| crystal | symmetry | case | functional | remark | result |
|---|---|---|---|---|---|
| Si(100)-(2×1):H with one H bonded to each Si of every dimer | - | band of the twist of CH2 bonded to C and Si (mixed with the rock of CH3 bonded to C; the higher in wavenumber of 2 such; one mode per cell) at the reacting site after the step Si-H* + Si(nPr)(OMe)3 → Si-Si(nPr)(OMe)2* + MeOH, simulation cell of 1.2 nm² | r2SCAN+rVV10 | the product may have lower forms | harmonic wavenumber 1225 1/cm; harmonic wavenumber ν̃ of the deuterated analogue (D instead of H) 1001 1/cm |
| amorphous In-Ga-Zn-O (In:Ga:Zn = 4:1:1) | - | In atom (bonded to 6 O; to 5 O without the defect; 3.63 Å from the defect) at interstitial H (charge -1; as H on metal; nearest metals In at 1.8 Å, In at 2.5 Å, In at 2.9 Å, Zn at 3.3 Å and Zn at 3.5 Å) | LAK on r2SCAN geometries | such values missed their lab check, which had only other elements; a learned potential made the glass; usually not the lowest form at this charge; includes a lasting rearrangement of the glass | quadrupole coupling constant C_Q of ¹¹⁵In -189 MHz |
| β-Si3N4 | - | tantalum interstitial defect, spin-1 center in the +3 charge state, symmetry close to S6 | r2SCAN on HSE06 geometries | - | total spin-up minus spin-down population of the N atoms 0.31 electrons; total spin-up minus spin-down population of the Si atoms 0.15 electrons; total spin-up minus spin-down population of the Ta atoms 1.54 electrons |
| CoSi | P213 | free-standing 0.22 nm thick (100) film, 4 atomic layers, both faces Co/Si-terminated and cut 0.87 Å above the next Co/Si layer, 300 K, current along the less conductive in-plane <100> axis | PBEsol on rescaled r2SCAN geometries | not checked against measurements; the relaxation wasn't fully converged; functionals differ widely on its moments | ballistic conductance normalised to width 3.05 G₀/nm; ballistic conductance per unit area 1.08 ×10¹⁵ S/m²; specific ballistic conductance (G/A) divided by its bulk value 14.2; conductivity normalised by its bulk value at the same constant τ 34.6; relative contribution of the majority spin channel to the total ballistic conductance 44 % |
| the reaction CH3OH* → CH2OH* + H* on Si-terminated TaSi2(10-12) | - | - | RPBE//rev-vdW-DF2 | - | activation energy (Ea) relative to the adsorbed reactant state 1.35 eV; transition-state energy relative to the gas-phase reactant 1.31 eV |
| amorphous In-Ga-Zn-O (In:Ga:Zn = 5:1:6) | - | O atom (neighbours Zn at 1.96 Å (which has 4 O), Zn at 1.99 Å (4 O), In at 2.05 Å (5 O); 3.53 Å from the defect) at an O vacancy (charge 0; the missing O was bonded to 2 In and 1 Ga; nearest metals Ga at 1.5 Å, In at 1.8 Å, Zn at 3.2 Å, In at 3.3 Å and Zn at 3.4 Å) | HSE06 on r2SCAN geometries | such values missed their lab check; a learned potential made the glass; includes a lasting rearrangement of the glass; the sign means little, as η is near 1 | C_Q(¹⁷O) -4.20 MHz; EFG asymmetry parameter η 0.91 |
| dissociative electron capture by gaseous VH3 to give VH2 + H⁻ | - | - | CCSD(T)//ωB97X-D3(BJ) | not checked against measurements | minimum energy thermochemically required for the reaction at 0 K 1.58 eV |
| amorphous InGaZnO4 with a low mass density of 5.24 g cm⁻³ | - | O atom (bonded to 1 In, 1 Ga and 1 Zn; 2.78 Å from the defect) at an O vacancy holding one H (charge +1; as H on metal; the missing O was bonded to 1 Ga and 2 Zn; nearest metals Ga at 1.6 Å, Zn at 2.0 Å, Zn at 2.1 Å, Zn at 3.4 Å and Ga at 3.6 Å) | LAK on r2SCAN geometries | such values missed their lab check; a learned potential made the glass | C_Q(¹⁷O) 4.92 MHz |
| amorphous In-Ga-Zn oxide (In:Ga:Zn = 2:1:3) | - | O atom (neighbours Zn at 1.87 Å (which has 3 O), In at 2.17 Å (6 O), In at 2.20 Å (5 O), In at 2.25 Å (5 O); 2.56 Å from the defect) at an O vacancy (charge +2; the missing O was bonded to 2 In, 1 Ga and 1 Zn; nearest metals In at 2.4 Å, In at 2.5 Å, Zn at 2.6 Å, Ga at 2.8 Å and Zn at 2.9 Å) | HSE06 ΔSCF on r2SCAN geometries | not checked against measurements; a learned potential made the glass; without the cell's charged background, about 0.2 eV higher per unit of positive charge | O 1s core-level binding energy shift relative to the O average in the defect-free film 0.86 eV |
| non-crystalline TiO2 | - | one H2O molecule, at one supercell's bottleneck, with a closest H–O contact of 1.32 Å and its centre 1.88 Å from the nearest atom of the empty host | transition-state theory on r2SCAN+rVV10 | not checked against measurements; a learned potential made the glass; may hold only below about 10^1 Pa; for the intact gas, which may also react with the glass; the gas reacts beyond the saddle; a lower path may be missing; uncertain by an order of magnitude or more; a real film may be far more permeable | log₁₀[P/(mol m⁻¹ s⁻¹ Pa⁻¹)] (that cell, dilute gas, 25 °C) -39.0 |
| wurtzite-phase Al0.67Sc0.33N(0001) layer between two aluminum (111) contacts held at the same potential | - | 8 cation planes thick, ordered alloy with zigzag chains of the rarer cation, fcc Al strained to fit the film, abrupt single-domain model, with 1 N added for each outermost cation at its top interface, polarized away from the top interface | RPBE on r2SCAN+rVV10 geometries | not checked against measurements; an electrode reconstructed; an electrode reconstructed in the reference capacitor; includes any change in the interface's reconstruction | energy relative to the stoichiometric interface (N2 reference at 0 K, uncorrected) -2.18 eV per N added |
| interstitial Na atom in amorphous SiOC with 9% C and no H | - | EF = E_CBM − Eg/2 | DD-PBE0 on r2SCAN geometries | not checked against measurements; the glass is a bond-switching model | thermodynamically stable charge state 1 e |
| gas-phase dissociation (CH2SiH2)3⁺ → C3H11Si3 (SMILES [CH]1[SiH2]C[SiH2]C[SiH2]1) + H⁺ | - | parent molecule: 1,3,5-trisilacyclohexane | ωB97M-V//ωB97X-D3(BJ) | not checked against measurements | ΔE of dissociation at 0 K 8.28 eV |
| elementary step CH3OH* + * → CH3O* + H* on Ru(0001) | - | - | optB88-vdW//rev-vdW-DF2 | not checked against measurements | reaction energy at infinite separation of the adsorbed species -0.65 eV |
| gaseous CrF4 | - | name: chromium tetrafluoride | ωB97M-V//ωB97X-D3(BJ) | - | energy change on structural relaxation of the cation after vertical ionization -0.43 eV; anion relaxation energy (E_relaxed − E_neutral geometry) -1.25 eV |
| the reaction SiH2Br* → SiH2* + Br* on Mo/Si-terminated tetragonal MoSi2(110) | - | - | harmonic transition-state theory on RPBE//rev-vdW-DF2 | - | log₁₀ of the forward rate constant kf (s⁻¹) at 200 °C 11.1; log₁₀ of the forward rate constant kf (s⁻¹) at 300 °C 11.4; log₁₀ of the forward rate constant kf (s⁻¹) at 400 °C 11.6; common logarithm of the rate constant of the back reaction in s⁻¹ per site, at 300 °C and unit coverages 7.3 |